Relaxed structures from a DFT study of SiH3(NMe2) adsorbed on bare RuO2(110)

They can include metastable forms and reference structures, such as a clean host or a free molecule. Learned potentials proposed many of the starting structures, and made any amorphous part.

A slab (C2H9NO72Ru36Si, net moment 10.3 μB), relaxed in r2SCAN+rVV10 with the first 36 atoms held:
121
Lattice="11.253 0 0 -4.1649 10.4539 0 0 0 30" pbc="T T F"
O 0 0 5
O 8.683 1.742 5
O 6.114 3.484 5
O 3.544 5.227 5
O 0.975 6.969 5
O -1.594 8.711 5
O 2.367 0.725 6.229
Ru 4.341 0.871 6.229
Ru 9.967 0.871 6.229
O 6.316 1.017 6.229
O -0.202 2.467 6.229
Ru 1.772 2.613 6.229
Ru 7.398 2.613 6.229
O 3.747 2.759 6.229
O 8.481 4.21 6.229
Ru -0.797 4.356 6.229
Ru 4.829 4.356 6.229
O 1.177 4.501 6.229
O 5.911 5.952 6.229
Ru 2.26 6.098 6.229
Ru 7.886 6.098 6.229
O -1.392 6.244 6.229
O 3.342 7.694 6.229
Ru -0.31 7.84 6.229
Ru 5.316 7.84 6.229
O 7.29 7.986 6.229
O 0.773 9.436 6.229
Ru -2.879 9.582 6.229
Ru 2.747 9.582 6.229
O 4.721 9.728 6.229
O 0 0 7.457
O 8.683 1.742 7.457
O 6.114 3.484 7.457
O 3.544 5.227 7.457
O 0.975 6.969 7.457
O -1.594 8.711 7.457
O 4.334 0.875 8.102
O 1.758 2.621 8.116
O -0.793 4.351 8.118
O 7.897 6.088 8.106
O 5.319 7.836 8.098
O 2.746 9.582 8.098
Ru 5.623 0.001 9.318
Ru 3.044 1.75 9.333
Ru 6.608 6.964 9.318
Ru 4.033 8.709 9.321
O 1.974 0.146 9.375
O 6.706 1.596 9.373
Ru 8.682 1.74 9.412
O -0.596 1.888 9.394
O 4.138 3.337 9.372
Ru 0.48 3.49 9.371
Ru 6.112 3.484 9.411
O 8.089 3.628 9.386
O 1.569 5.081 9.39
Ru -2.067 5.214 9.352
Ru 3.547 5.224 9.412
O 5.521 5.372 9.372
O -0.999 6.82 9.379
Ru 0.974 6.969 9.409
O 2.95 7.113 9.38
O 7.684 8.563 9.367
Ru -1.596 8.71 9.407
O 0.378 8.858 9.372
O 5.115 10.306 9.377
Ru -4.163 10.451 9.409
O 4.336 0.877 10.552
O 1.778 2.615 10.602
O -0.805 4.365 10.642
O 7.894 6.093 10.565
O 5.323 7.836 10.553
O 2.746 9.583 10.553
O 8.668 1.735 11.332
O 6.107 3.488 11.338
O 3.555 5.208 11.336
O 0.969 6.978 11.325
O -1.606 8.703 11.33
O -4.156 10.439 11.331
Ru 4.329 0.879 12.401
Ru 7.891 6.089 12.415
Ru 5.327 7.829 12.402
Ru 2.742 9.581 12.404
Ru 1.753 2.623 12.489
O 2.377 0.741 12.608
Ru 9.959 0.84 12.61
O 6.288 0.997 12.592
O -0.22 2.468 12.615
Ru 7.38 2.608 12.639
O 3.73 2.739 12.622
O 8.481 4.221 12.634
Ru -0.798 4.357 12.577
O 1.165 4.511 12.612
O 5.931 5.961 12.619
Ru 2.276 6.107 12.611
O 3.37 7.711 12.565
Ru -0.31 7.862 12.633
O 7.288 7.956 12.617
O 0.775 9.472 12.568
O 4.707 9.692 12.575
Ru 4.827 4.346 12.677
O -1.406 6.237 12.672
Ru -2.871 9.575 12.663
O 8.643 1.678 13.732
O 1.043 7.083 13.708
O 6.103 3.471 13.793
O 3.555 5.233 13.773
O -1.584 8.731 13.788
O 7.083 10.407 13.757
H 1.653 2.71 14.436
N -0.653 4.219 14.865
H 8.768 3.153 15.102
H -0.602 6.305 15.23
H -0.393 1.578 15.319
Si 0.383 2.814 15.282
H 8.647 4.921 15.252
H 0.986 5.527 15.254
C 9.254 4.043 15.484
C -0.057 5.413 15.53
H 0.976 3.128 16.605
H 9.351 3.981 16.574
H -0.133 5.294 16.615

A slab (C2H9NO72Ru36Si, net moment 10.3 μB), relaxed in r2SCAN+rVV10 with the first 36 atoms held:
121
Lattice="11.253 0 0 -4.1649 10.4539 0 0 0 30" pbc="T T F"
O 0 0 5
O 8.683 1.742 5
O 6.114 3.484 5
O 3.544 5.227 5
O 0.975 6.969 5
O -1.594 8.711 5
O 2.367 0.725 6.229
Ru 4.341 0.871 6.229
Ru 9.967 0.871 6.229
O 6.316 1.017 6.229
O -0.202 2.467 6.229
Ru 1.772 2.613 6.229
Ru 7.398 2.613 6.229
O 3.747 2.759 6.229
O 8.481 4.21 6.229
Ru -0.797 4.356 6.229
Ru 4.829 4.356 6.229
O 1.177 4.501 6.229
O 5.911 5.952 6.229
Ru 2.26 6.098 6.229
Ru 7.886 6.098 6.229
O -1.392 6.244 6.229
O 3.342 7.694 6.229
Ru -0.31 7.84 6.229
Ru 5.316 7.84 6.229
O 7.29 7.986 6.229
O 0.773 9.436 6.229
Ru -2.879 9.582 6.229
Ru 2.747 9.582 6.229
O 4.721 9.728 6.229
O 0 0 7.457
O 8.683 1.742 7.457
O 6.114 3.484 7.457
O 3.544 5.227 7.457
O 0.975 6.969 7.457
O -1.594 8.711 7.457
O 4.341 0.869 8.098
O 1.767 2.614 8.098
O -0.811 4.362 8.106
O 7.88 6.099 8.118
O 5.328 7.829 8.116
O 2.753 9.576 8.102
Ru 3.054 1.742 9.321
Ru 0.48 3.488 9.318
Ru 4.044 8.701 9.333
Ru 1.464 10.45 9.318
Ru 11.249 0.001 9.412
O 1.972 0.145 9.38
O 6.709 1.593 9.373
Ru 8.683 1.74 9.411
O -0.597 1.889 9.373
O 4.137 3.338 9.376
Ru 6.113 3.481 9.412
O 8.085 3.629 9.386
O 1.567 5.079 9.367
Ru 3.541 5.226 9.409
Ru 9.153 5.235 9.352
O 5.519 5.371 9.395
O -1.003 6.822 9.379
Ru 0.974 6.966 9.407
Ru 6.609 6.963 9.371
O 2.949 7.114 9.376
O 7.683 8.564 9.39
Ru -1.595 8.709 9.409
O 0.38 8.855 9.373
O 5.113 10.305 9.372
O 4.342 0.87 10.553
O 1.766 2.617 10.553
O -0.806 4.36 10.565
O 7.897 6.093 10.643
O 5.315 7.845 10.602
O 2.754 9.579 10.552
O 11.231 0.002 11.336
O 8.689 1.735 11.338
O 6.112 3.465 11.332
O 3.526 5.228 11.331
O 0.97 6.953 11.33
O -1.585 8.707 11.325
Ru 4.341 0.864 12.404
Ru 1.756 2.618 12.402
Ru -0.808 4.356 12.415
Ru 2.758 9.571 12.4
Ru 5.332 7.824 12.489
O 2.371 0.755 12.564
O 6.307 0.981 12.592
O -0.202 2.487 12.62
Ru 7.4 2.592 12.639
O 3.717 2.731 12.575
O 8.491 4.211 12.634
Ru 4.802 4.333 12.609
O 1.149 4.486 12.619
O 5.917 5.934 12.615
Ru 7.886 6.096 12.578
O 3.352 7.707 12.608
Ru -0.29 7.846 12.634
O 7.304 7.977 12.612
O 0.803 9.45 12.567
Ru -2.878 9.6 12.61
O 4.708 9.704 12.622
Ru 9.959 0.864 12.678
Ru 2.248 6.102 12.664
O -1.396 6.227 12.673
O 6.069 3.42 13.731
O -1.515 8.816 13.707
O 0.001 0.011 13.773
O 8.675 1.725 13.794
O 3.502 5.204 13.757
O 0.989 6.986 13.789
H 5.458 7.771 14.434
N 7.704 6.176 14.866
H 7.373 4.083 15.111
H -1.625 6.983 15.225
H 9.066 4.61 15.253
H 5.147 5.457 15.323
Si 6.018 6.628 15.283
H -2.927 8.179 15.25
C 8.029 4.859 15.488
C -2.653 7.167 15.528
H 7.939 4.931 16.578
H -2.733 7.054 16.613
H 6.094 7.298 16.605

A slab (C2H9NO72Ru36Si, net moment 9.6 μB), relaxed in r2SCAN+rVV10 with the first 36 atoms held:
121
Lattice="11.253 0 0 -4.1649 10.4539 0 0 0 30" pbc="T T F"
O 0 0 5
O 8.683 1.742 5
O 6.114 3.484 5
O 3.544 5.227 5
O 0.975 6.969 5
O -1.594 8.711 5
O 2.367 0.725 6.229
Ru 4.341 0.871 6.229
Ru 9.967 0.871 6.229
O 6.316 1.017 6.229
O -0.202 2.467 6.229
Ru 1.772 2.613 6.229
Ru 7.398 2.613 6.229
O 3.747 2.759 6.229
O 8.481 4.21 6.229
Ru -0.797 4.356 6.229
Ru 4.829 4.356 6.229
O 1.177 4.501 6.229
O 5.911 5.952 6.229
Ru 2.26 6.098 6.229
Ru 7.886 6.098 6.229
O -1.392 6.244 6.229
O 3.342 7.694 6.229
Ru -0.31 7.84 6.229
Ru 5.316 7.84 6.229
O 7.29 7.986 6.229
O 0.773 9.436 6.229
Ru -2.879 9.582 6.229
Ru 2.747 9.582 6.229
O 4.721 9.728 6.229
O 0 0 7.457
O 8.683 1.742 7.457
O 6.114 3.484 7.457
O 3.544 5.227 7.457
O 0.975 6.969 7.457
O -1.594 8.711 7.457
O 4.338 0.865 8.107
O 1.774 2.606 8.106
O -0.798 4.355 8.1
O 7.887 6.099 8.1
O 5.316 7.839 8.1
O 2.739 9.582 8.106
Ru 5.609 0.006 9.346
Ru 3.07 1.728 9.346
Ru 0.488 3.482 9.321
Ru -2.082 5.226 9.325
Ru 6.6 6.97 9.325
Ru 4.029 8.711 9.321
Ru 11.249 0.001 9.415
O 1.974 0.142 9.39
O 6.703 1.595 9.373
Ru 8.678 1.742 9.412
O -0.599 1.889 9.38
O 4.141 3.332 9.373
Ru 6.113 3.483 9.412
O 8.088 3.631 9.376
O 1.572 5.077 9.373
Ru 3.546 5.221 9.412
O 5.52 5.372 9.376
O -0.998 6.819 9.38
Ru 0.977 6.965 9.415
O 2.951 7.111 9.38
O 7.679 8.565 9.38
Ru -1.597 8.708 9.421
O 0.377 8.856 9.391
O 5.109 10.308 9.372
O 4.347 0.878 10.616
O 1.773 2.613 10.554
O -0.797 4.357 10.569
O 7.885 6.097 10.567
O 5.318 7.841 10.569
O 2.746 9.584 10.554
O 11.226 0.001 11.341
O 8.662 1.74 11.335
O 6.111 3.479 11.335
O 3.55 5.205 11.335
O 0.985 6.944 11.341
O -1.607 8.694 11.338
Ru 1.763 2.607 12.402
Ru -0.806 4.355 12.421
Ru 7.88 6.09 12.416
Ru 5.319 7.832 12.421
Ru 2.744 9.571 12.402
O 2.343 0.736 12.564
Ru 4.317 0.835 12.576
O 6.293 0.98 12.605
O -0.204 2.488 12.604
O 3.721 2.724 12.606
O 8.484 4.224 12.624
O 1.162 4.473 12.619
O 5.923 5.96 12.624
O -1.412 6.236 12.629
O 3.362 7.7 12.604
Ru -0.295 7.828 12.613
O 7.29 7.965 12.629
O 0.791 9.418 12.563
Ru -2.897 9.592 12.613
O 4.7 9.704 12.618
Ru 9.944 0.876 12.666
Ru 7.382 2.597 12.656
Ru 4.82 4.334 12.656
Ru 2.273 6.077 12.665
O 11.227 0.02 13.743
O 1.002 6.953 13.743
O 8.657 1.746 13.788
O 6.096 3.458 13.787
O 3.559 5.204 13.788
O -1.504 8.846 13.824
N 4.157 0.595 14.751
H 2.531 1.947 14.937
H 1.845 10.027 14.937
H 6.117 1.353 15.089
H 4.148 2.695 15.098
C 5.523 0.473 15.329
C 3.545 1.82 15.332
Si -1.002 9.587 15.483
H -0.211 8.326 15.626
H -2.465 9.863 15.621
H 5.452 0.363 16.414
H 3.464 1.708 16.416
H -0.652 10.101 16.881

A slab (C2H9NO72Ru36Si, net moment 10.2 μB), relaxed in r2SCAN+rVV10 with the first 36 atoms held:
121
Lattice="11.253 0 0 -4.1649 10.4539 0 0 0 30" pbc="T T F"
O 0 0 5
O 8.683 1.742 5
O 6.114 3.484 5
O 3.544 5.227 5
O 0.975 6.969 5
O -1.594 8.711 5
O 2.367 0.725 6.229
Ru 4.341 0.871 6.229
Ru 9.967 0.871 6.229
O 6.316 1.017 6.229
O -0.202 2.467 6.229
Ru 1.772 2.613 6.229
Ru 7.398 2.613 6.229
O 3.747 2.759 6.229
O 8.481 4.21 6.229
Ru -0.797 4.356 6.229
Ru 4.829 4.356 6.229
O 1.177 4.501 6.229
O 5.911 5.952 6.229
Ru 2.26 6.098 6.229
Ru 7.886 6.098 6.229
O -1.392 6.244 6.229
O 3.342 7.694 6.229
Ru -0.31 7.84 6.229
Ru 5.316 7.84 6.229
O 7.29 7.986 6.229
O 0.773 9.436 6.229
Ru -2.879 9.582 6.229
Ru 2.747 9.582 6.229
O 4.721 9.728 6.229
O 0 0 7.457
O 8.683 1.742 7.457
O 6.114 3.484 7.457
O 3.544 5.227 7.457
O 0.975 6.969 7.457
O -1.594 8.711 7.457
O 4.338 0.87 8.099
O 1.761 2.619 8.108
O -0.798 4.355 8.112
O 7.896 6.09 8.108
O 5.317 7.837 8.099
O 2.745 9.58 8.1
Ru 5.624 -0.001 9.323
Ru 3.052 1.744 9.32
Ru 6.605 6.965 9.32
Ru 4.032 8.708 9.323
O 1.973 0.146 9.374
O 6.706 1.595 9.375
Ru 8.681 1.739 9.412
O -0.599 1.889 9.387
O 4.139 3.337 9.371
Ru 0.471 3.494 9.355
Ru 6.113 3.483 9.411
O 8.09 3.627 9.387
O 1.568 5.081 9.386
Ru -2.067 5.215 9.355
Ru 3.545 5.224 9.411
O 5.519 5.371 9.374
O -0.999 6.821 9.385
Ru 0.974 6.968 9.415
O 2.95 7.112 9.381
O 7.682 8.564 9.37
Ru -1.598 8.71 9.411
O 0.377 8.857 9.38
O 5.114 10.304 9.375
Ru -4.165 10.452 9.41
O 4.338 0.872 10.562
O 1.769 2.617 10.56
O -0.795 4.359 10.642
O 7.89 6.096 10.56
O 5.318 7.837 10.562
O 2.746 9.581 10.56
O 8.674 1.728 11.333
O 6.104 3.483 11.336
O 3.55 5.213 11.337
O 0.97 6.963 11.336
O -1.609 8.711 11.337
O -4.162 10.444 11.336
Ru 4.338 0.867 12.412
Ru 1.768 2.607 12.409
Ru 7.882 6.092 12.409
Ru 5.315 7.835 12.413
Ru 2.744 9.578 12.41
O 2.375 0.74 12.612
Ru 9.972 0.862 12.631
O 6.298 0.993 12.607
O -0.19 2.474 12.588
Ru 7.39 2.613 12.631
O 3.73 2.735 12.622
O 8.483 4.223 12.589
Ru -0.795 4.358 12.592
O 1.182 4.472 12.64
O 5.923 5.964 12.612
Ru 2.271 6.084 12.631
O -1.421 6.237 12.641
O 3.351 7.708 12.596
Ru -0.327 7.846 12.631
O 7.274 7.962 12.622
O 0.782 9.45 12.596
O 4.706 9.703 12.607
Ru 4.83 4.349 12.672
Ru -2.886 9.58 12.671
O 8.675 1.729 13.745
O 0.967 6.958 13.738
O 6.11 3.479 13.78
O 3.559 5.229 13.778
O -1.599 8.726 13.778
O 7.085 10.448 13.779
N -0.772 4.388 14.864
H -0.747 2.267 15.031
H 0.861 3.038 15.021
H 8.507 3.612 15.032
H 8.615 5.391 15.026
C -0.171 3.121 15.373
C 9.082 4.466 15.375
H 1.57 5.548 15.61
H -0.572 6.996 15.607
Si 0.116 5.706 15.776
H -0.154 3.127 16.468
H 9.083 4.481 16.47
H -0.169 5.286 17.181

A slab (C2H9NO72Ru36Si, net moment 8.8 μB), relaxed in r2SCAN+rVV10 with the first 36 atoms held:
121
Lattice="11.253 0 0 -4.1649 10.4539 0 0 0 30" pbc="T T F"
O 0 0 5
O 8.683 1.742 5
O 6.114 3.484 5
O 3.544 5.227 5
O 0.975 6.969 5
O -1.594 8.711 5
O 2.367 0.725 6.229
Ru 4.341 0.871 6.229
Ru 9.967 0.871 6.229
O 6.316 1.017 6.229
O -0.202 2.467 6.229
Ru 1.772 2.613 6.229
Ru 7.398 2.613 6.229
O 3.747 2.759 6.229
O 8.481 4.21 6.229
Ru -0.797 4.356 6.229
Ru 4.829 4.356 6.229
O 1.177 4.501 6.229
O 5.911 5.952 6.229
Ru 2.26 6.098 6.229
Ru 7.886 6.098 6.229
O -1.392 6.244 6.229
O 3.342 7.694 6.229
Ru -0.31 7.84 6.229
Ru 5.316 7.84 6.229
O 7.29 7.986 6.229
O 0.773 9.436 6.229
Ru -2.879 9.582 6.229
Ru 2.747 9.582 6.229
O 4.721 9.728 6.229
O 0 0 7.457
O 8.683 1.742 7.457
O 6.114 3.484 7.457
O 3.544 5.227 7.457
O 0.975 6.969 7.457
O -1.594 8.711 7.457
O 4.341 0.867 8.109
O 1.783 2.614 8.109
O -0.787 4.361 8.101
O 7.893 6.103 8.098
O 5.31 7.848 8.105
O 2.739 9.585 8.109
Ru 0.498 3.484 9.324
Ru -2.075 5.23 9.326
Ru 6.604 6.976 9.315
Ru 4.008 8.721 9.338
Ru -0.004 0.007 9.402
Ru 5.616 0.011 9.353
O 1.974 0.145 9.388
O 6.707 1.599 9.368
Ru 3.08 1.72 9.353
Ru 8.681 1.749 9.404
O -0.597 1.896 9.367
O 4.148 3.332 9.384
Ru 6.119 3.488 9.408
O 8.093 3.639 9.362
O 1.574 5.083 9.394
Ru 3.548 5.225 9.41
O 5.524 5.376 9.375
O -0.997 6.826 9.387
Ru 0.974 6.974 9.418
O 2.947 7.115 9.393
O 7.683 8.573 9.383
Ru -1.59 8.714 9.41
O 0.381 8.862 9.38
O 5.105 10.314 9.377
O 5.319 7.844 10.535
O 4.344 0.843 10.608
O 1.783 2.608 10.569
O -0.79 4.358 10.564
O 7.893 6.101 10.558
O 2.728 9.603 10.605
O -0.014 0.066 11.333
O 8.673 1.772 11.328
O 6.136 3.479 11.335
O 3.569 5.2 11.349
O -1.586 8.716 11.349
O 0.963 6.999 11.361
Ru 1.79 2.627 12.42
Ru -0.778 4.344 12.419
Ru 7.886 6.103 12.414
Ru 5.343 7.845 12.382
O 3.393 7.689 12.495
O 7.294 7.997 12.54
Ru 2.829 9.602 12.514
O 4.748 9.726 12.548
O -0.171 2.504 12.624
O 3.757 2.754 12.625
O 8.508 4.24 12.608
O 1.191 4.518 12.629
O 5.947 5.98 12.609
Ru 2.332 6.088 12.585
O -1.407 6.203 12.556
Ru -0.393 7.765 12.551
Ru -2.94 9.636 12.58
O 2.362 0.748 12.659
Ru 4.346 0.921 12.661
Ru 9.957 0.915 12.659
O 6.317 1.013 12.662
Ru 7.404 2.623 12.661
Ru 4.871 4.348 12.678
O 0.775 9.406 13.053
O 11.177 0.033 13.766
O 8.699 1.787 13.803
O 6.152 3.497 13.816
O 3.628 5.229 13.767
O -1.765 8.605 13.88
O 1.108 7.074 14.008
H 4.295 0.99 14.287
Si 1.201 8.613 14.484
H -1.487 9.088 14.665
N 2.808 9.286 14.74
H 3.787 7.391 14.837
H 4.846 8.834 15.016
H 6.197 0.769 15.163
C 3.869 8.395 15.254
H 7.917 0.562 15.488
C 6.944 0.078 15.552
H 0.324 8.937 15.625
H 3.797 8.323 16.343
H 2.546 10.289 16.594

A slab (C2H9NO72Ru36Si, net moment 5.3 μB), relaxed in rev-vdW-DF2 with the first 36 atoms held:
121
Lattice="11.316 0 0 -4.1882 10.5124 0 0 0 30.168" pbc="T T F"
O 0 0 5.028
O 8.732 1.752 5.028
O 6.148 3.503 5.028
O 3.564 5.256 5.028
O 0.981 7.008 5.028
O -1.603 8.76 5.028
O 2.38 0.729 6.264
Ru 4.365 0.876 6.264
Ru 10.023 0.876 6.264
O 6.351 1.023 6.264
O -0.203 2.481 6.264
Ru 1.782 2.628 6.264
Ru 7.439 2.628 6.264
O 3.768 2.775 6.264
O 8.528 4.234 6.264
Ru -0.802 4.38 6.264
Ru 4.856 4.38 6.264
O 1.184 4.526 6.264
O 5.944 5.985 6.264
Ru 2.273 6.132 6.264
Ru 7.93 6.132 6.264
O -1.4 6.279 6.264
O 3.361 7.737 6.264
Ru -0.312 7.884 6.264
Ru 5.346 7.884 6.264
O 7.331 8.031 6.264
O 0.777 9.489 6.264
Ru -2.895 9.636 6.264
Ru 2.762 9.636 6.264
O 4.747 9.783 6.264
O 0 0 7.499
O 8.732 1.752 7.499
O 6.148 3.503 7.499
O 3.564 5.256 7.499
O 0.981 7.008 7.499
O -1.603 8.76 7.499
O 4.358 0.882 8.159
O 1.77 2.638 8.173
O -0.796 4.376 8.176
O 7.942 6.125 8.164
O 5.35 7.882 8.155
O 2.763 9.637 8.155
Ru 5.656 0.002 9.365
O 1.98 0.142 9.423
O 6.75 1.613 9.424
Ru 3.062 1.762 9.382
Ru 8.731 1.752 9.448
O -0.604 1.893 9.438
O 4.166 3.366 9.425
Ru 0.483 3.509 9.416
O 8.13 3.642 9.432
O 1.584 5.117 9.438
Ru -2.079 5.245 9.399
Ru 3.567 5.256 9.448
O 5.548 5.396 9.421
O -0.998 6.867 9.429
Ru 0.98 7.008 9.448
Ru 6.646 7.005 9.368
O 2.961 7.147 9.426
O 7.733 8.62 9.421
Ru -1.603 8.761 9.446
Ru 4.057 8.76 9.369
O 0.377 8.9 9.42
O 5.15 10.373 9.427
Ru 0.003 0 9.45
Ru 6.148 3.505 9.453
O 4.36 0.88 10.587
O 1.785 2.624 10.643
O 7.939 6.126 10.605
O 5.353 7.883 10.589
O 2.761 9.636 10.589
O -0.811 4.388 10.672
O 8.724 1.753 11.377
O 6.147 3.513 11.385
O 3.574 5.252 11.378
O 0.976 7.018 11.372
O -1.604 8.761 11.375
O -4.178 10.509 11.38
Ru 4.357 0.888 12.46
Ru 7.937 6.127 12.484
Ru 5.358 7.878 12.462
Ru 2.759 9.639 12.466
O 2.397 0.752 12.644
O 6.325 1.001 12.6
Ru 1.767 2.644 12.572
O 3.756 2.756 12.633
Ru -0.794 4.384 12.635
O 1.173 4.538 12.633
O 5.966 6.003 12.631
O 3.394 7.766 12.593
O 7.328 8.001 12.623
O 0.787 9.534 12.597
O 4.729 9.748 12.588
Ru 10.014 0.853 12.653
O -0.22 2.49 12.66
Ru 7.433 2.626 12.673
O 8.544 4.253 12.671
Ru 4.849 4.378 12.702
Ru 2.293 6.141 12.653
O -1.415 6.266 12.683
Ru -0.316 7.908 12.672
Ru -2.882 9.63 12.693
O 1.057 7.123 13.716
O 8.687 1.673 13.769
O 6.143 3.497 13.79
O 3.565 5.268 13.81
O -1.591 8.774 13.821
O 7.107 10.465 13.766
H 1.833 2.833 14.43
N -0.6 4.233 14.914
H 8.969 3.019 15.175
H -0.171 1.577 15.332
Si 0.533 2.867 15.28
H 8.709 4.783 15.335
H 0.968 5.646 15.291
H -0.68 6.327 15.287
C 9.395 3.951 15.558
C -0.071 5.463 15.58
H 1.157 3.209 16.591
H 9.514 3.892 16.655
H -0.125 5.339 16.674

A slab (C2H9NO72Ru36Si, net moment 7.8 μB), relaxed in vdW-DF2 with the first 36 atoms held:
121
Lattice="11.6063 0 0 -4.2956 10.7821 0 0 0 30.942" pbc="T T F"
O 0 0 5.157
O 8.956 1.797 5.157
O 6.306 3.593 5.157
O 3.655 5.391 5.157
O 1.006 7.188 5.157
O -1.644 8.985 5.157
O 2.441 0.748 6.425
Ru 4.477 0.898 6.425
Ru 10.28 0.898 6.425
O 6.514 1.049 6.425
O -0.208 2.545 6.425
Ru 1.828 2.695 6.425
Ru 7.63 2.695 6.425
O 3.865 2.846 6.425
O 8.747 4.342 6.425
Ru -0.822 4.493 6.425
Ru 4.981 4.493 6.425
O 1.214 4.642 6.425
O 6.097 6.139 6.425
Ru 2.331 6.29 6.425
Ru 8.134 6.29 6.425
O -1.436 6.44 6.425
O 3.447 7.936 6.425
Ru -0.32 8.086 6.425
Ru 5.483 8.086 6.425
O 7.519 8.237 6.425
O 0.797 9.732 6.425
Ru -2.969 9.883 6.425
Ru 2.833 9.883 6.425
O 4.869 10.034 6.425
O 0 0 7.691
O 8.956 1.797 7.691
O 6.306 3.593 7.691
O 3.655 5.391 7.691
O 1.006 7.188 7.691
O -1.644 8.985 7.691
O 4.473 0.9 8.368
O 1.816 2.702 8.382
O -0.819 4.488 8.387
O 8.142 6.282 8.374
O 5.485 8.084 8.366
O 2.833 9.882 8.365
Ru 5.801 0 9.612
Ru 3.143 1.803 9.624
Ru -2.134 5.38 9.647
Ru 6.814 7.184 9.614
Ru 4.16 8.983 9.616
O 2.033 0.147 9.668
O 6.92 1.65 9.665
Ru 8.954 1.796 9.694
O -0.619 1.943 9.684
O 4.27 3.447 9.666
Ru 0.493 3.6 9.659
Ru 6.304 3.594 9.695
O 8.341 3.738 9.677
O 1.621 5.245 9.68
Ru 3.658 5.389 9.695
O 5.691 5.537 9.666
O -1.027 7.039 9.672
Ru 1.004 7.187 9.692
O 3.039 7.331 9.672
O 7.928 8.836 9.662
Ru -1.646 8.984 9.692
O 0.387 9.131 9.666
O 5.279 10.635 9.669
Ru -4.294 10.78 9.693
O 4.473 0.902 10.875
O 1.834 2.695 10.913
O 8.142 6.284 10.889
O 5.488 8.084 10.877
O 2.832 9.883 10.874
O -0.831 4.501 10.956
O 8.942 1.791 11.667
O 6.3 3.596 11.673
O 3.662 5.379 11.673
O 0.998 7.192 11.661
O -1.652 8.979 11.669
O -4.29 10.77 11.669
Ru 4.467 0.903 12.791
Ru 8.136 6.282 12.806
Ru 5.488 8.077 12.794
Ru 2.829 9.881 12.794
Ru 1.811 2.703 12.856
O 3.472 7.957 12.933
O 0.805 9.771 12.941
O 4.85 9.998 12.939
O 2.457 0.768 12.976
Ru 10.274 0.875 12.981
O 6.484 1.022 12.953
O -0.216 2.549 12.963
Ru 7.614 2.693 13.012
O 3.847 2.817 12.984
O 8.752 4.363 13.002
Ru -0.821 4.486 12.964
Ru 4.979 4.484 13.05
O 1.2 4.64 12.971
O 6.119 6.155 12.977
Ru 2.342 6.293 12.983
O -1.459 6.421 13.028
Ru -0.326 8.102 13.01
O 7.508 8.201 12.978
Ru -2.965 9.876 13.041
O 8.923 1.749 14.108
O 1.057 7.276 14.084
O 7.307 10.749 14.14
O 6.295 3.584 14.178
O 3.665 5.392 14.153
O -1.639 9 14.178
H 1.603 2.862 14.921
N -0.677 4.334 15.406
H 9.127 3.186 15.646
H 8.905 4.946 15.697
H 0.894 5.764 15.742
H -0.735 6.451 15.693
H -0.326 1.7 15.898
Si 0.42 2.956 15.86
C 9.55 4.119 15.999
C -0.14 5.606 16.03
H 9.609 4.114 17.093
H -0.205 5.534 17.12
H 1.027 3.288 17.167
